DFT results

Compound  Symmetry  Case  Functional  Remark  Result
monoclinic hafnium dioxide  P2$_1$/c  substitutional rhodium on the hafnium site (RhHf), spin state with total moment 1 μB for defect charge 0 and 0 μB for defect charge -1  HSE06  the host also self-traps holes; such barriers missed their lab check, and real ones can be far lower  nonradiative hole capture barrier in the Marcus approximation, charge state -1 before capture 0.30 eV
α-quartz silicon dioxide  P3$_2$21  substitutional mercury on the silicon site (HgSi), total magnetization (μB): 0 for q = 0, 1 for q = -1, metastable minimum for q = 0  DD-r²SCAN  a lower electronic state was found; other motions may carry the capture; one vibration describes it poorly; such barriers missed their lab check, and real ones can be far lower  nonradiative hole capture barrier in the Marcus approximation, charge state -1 before capture 0.25 eV
β-trisilicon tetranitride  P6$_3$/m  substitutional gold on the silicon site (AuSi), total magnetization (μB): 0 for q = -1, 1 for q = -2, metastable minimum for q = -1  HISS  a lower electronic state was found; such barriers missed their lab check, and real ones can be far lower  nonradiative hole capture barrier in the Marcus approximation, charge state -2 before capture 1.03 eV
4H-carborundum  -  substitutional tantalum on the silicon site (TaSi), k configuration on the Si sublattice, M(q = +1) = 0 μ_B, M(q = 0) = 1 μ_B  DD-r²SCAN  such barriers missed their lab check, and real ones can be far lower  activation barrier for capture of an electron at charge +1, Marcus model 0.16 eV